DFT results

clean Mo(110), C atom (bonded to 2 H, N and C; C-N 1.47 Å, C-C 1.52 Å; one of 5 alike) of intact adsorbed Hf(NEt2)4, coverage 0.65 per nm²; r²SCAN+rVV10; min. C-H bond distance: 1.10 angstrom; maximum C–H bond length: 1.13 angstrom; z − z(top heavy atom of the adsorbate-free surface): 2.7 angstrom
the reaction SiI3CH3* → SiI2CH3* + I* on Si-terminated Mo5Si3(110); rev-vdW-DF2 (remark: DFT didn't follow the whole path); Si–I distance in the transition state, breaking bond: 2.72 angstrom; magnitude of the imaginary vibrational wavenumber at the saddle point, slab kept rigid: 31 1/cm; net adsorbate charge at the transition state from Bader analysis: -0.10 e; ΔE_ZPE‡ for the forward reaction: -0.01 eV